DFT results

MoP [P$\bar{6}$m2, #187] | DFT (PBE) | heat of formation: -0.69 eV per atom
B$_2$CdO$_6$Pb [R$\bar{3}$, #148] | HSE06+D3 | heat of formation: -1.79 eV per atom